Simulation summary

Task: estimate the PBEsol on rescaled r2SCAN geometries result for a suspended 1.69 nm diameter [110]-oriented nanowire of Ir in Fm$\bar{3}$m (longitudinal transport at 300 K, 43 atoms per period) (remark: not checked against measurements; the k-mesh may miscount a channel).
Answer: ballistic conductance at E − E$_{F}$ = -0.2 eV 46.9 G₀, ballistic conductance at E − E$_{F}$ = -0.1 eV 43.6 G₀, ballistic conductance at E − E$_{F}$ = +0.1 eV 44.2 G₀ and ballistic conductance at E − E$_{F}$ = +0.2 eV 41.4 G₀

Q: What does r2SCAN meta-GGA give for wurtzite GaN (stress-free)?
A: The lattice parameter a is 3.184 angstrom and the lattice constant c is 5.185 angstrom.

Q: What does PBEsol on HSE06 geometries give for the antimony-vacancy pair (Sb$_\text{Si}$–Vac$_\text{Si}$) in diamond cubic Si in Fd$\bar{3}$m (charge -2, spin 1/2, about D3d symmetry, nucleus: Si with 4 Si at 2.36 Å, 3.84 Å from the atom with the most spin, mean of 6 alike) (remark: probably depends on the cell's size; sensitive to the k-mesh)?
A: The N↑ − N↓ in the atom's Voronoi cell is 0.003 electrons.

Q: What does r2SCAN meta-GGA give for an In atom (neighbours O at 2.15, 2.17, 2.27 and 2.37 Å; nearest metal Zn at 2.95 Å; 2.23 Å from the defect) with the most spin in its sphere at an O vacancy holding one H (charge 0; as H on metal; the missing O was bonded to 2 In, 1 Ga and 1 Zn; nearest metals Ga at 2.1 Å, In at 2.2 Å, Zn at 2.3 Å, In at 2.3 Å and Zn at 3.3 Å) in InGaZnO$_{4}$ with an amorphous structure (remark: a learned potential made the glass; the structure isn't a minimum in HSE06; it may ionize in a larger cell; this form is never the stable one in HSE06)?
A: The s-orbital spin population in the atom's PAW sphere is 0.203 electrons, the n$_{p}$↑ − n$_{p}$↓ within the atomic PAW sphere is 0.076 electrons and the d-projected spin population within the atomic PAW sphere is -0.001 electrons.

Task: estimate the DFT-LDA result for polar orthorhombic (Pca21) HfO2 with Si on 6.25% of the cation sites ((001) film at -1% biaxial strain, one quasi-random Hf30Si2O64 cell, uniform polarization reversal through the tetragonal structure) (remark: not checked against measurements; the tetragonal structure is distorted).
Answer: ferroelectric switching barrier 52.3 meV per formula unit, energy difference between the reversed and initial states at fixed dopant positions 12.9 meV per formula unit and ½ΔP on switching, c-axis component 50.3 μC/cm²

Task: estimate the rev-vdW-DF2 result for F adatom on Al/Ir-terminated IrAl(110) (remark: this method missed its lab check on binding energies).
Answer: harmonic free energy of adsorption at 10 Pa and 200 °C -3.55 eV, harmonic free energy of adsorption at 10 Pa and 300 °C -3.35 eV and harmonic free energy of adsorption at 10 Pa and 400 °C -3.15 eV

Q: What does PBEsol on r2SCAN+rVV10 geometries give for F substituting for O at the 180° domain wall on (010) in ferroelectric orthorhombic (Pca2_1) HfO$_{2}$ (locally Pbca boundary, tetragonal motif reversed, polar layers not offset, defect with charge +1 at (0.25, 0.25, 0.25) in the paraelectric parent cell, O site in 4-fold coordination, 53 Å² of boundary per defect, boundary motion via O ions crossing the metal-atom plane) (remark: not checked against measurements)?
A: The domain-wall propagation barrier in the absence of the defect, at equal wall area is 0.806 eV.

Task: estimate the rev-vdW-DF2 result for AlH(N(CH$_{3}$)$_{3}$)* decomposition to AlH* and N(CH$_{3}$)$_{3}$* over Co(0001).
Answer: d$_{TS}$(Al-N), breaking bond 3.41 angstrom, abs(ν$_{imag}$) at the TS, rigid slab 56 cm-1, q$_{Bader}$(ads) at the TS 0.94 e and ZPE correction to the forward barrier -0.06 eV